Calculated properties

Sr<sub>4</sub>ZnCdBi<sub>4</sub> (Cm, No. 8), +3.6% biaxial strain in the (001) plane, other dimensions held by r2SCAN+rVV10 => calculated bandgap energy 0.2 eV